bare MgO(100) surface, ligand transfer O* + MoF6 → O-MoF5* + F*, which hands F to a top Mg atom (originally bonded to 5 O), surface area of 1.41 nm² per cell
functional: r2SCAN+rVV10
fluorine-magnesium distance in the transition-state geometry, for the bond that forms: 2.42 Å
molybdenum-oxygen distance in the transition-state geometry, for the bond that forms: 1.81 Å
molybdenum-fluorine distance in the transition-state geometry, for the bond that breaks: 3.14 Å
lower bound on the imaginary frequency of the transition state: 142 1/cm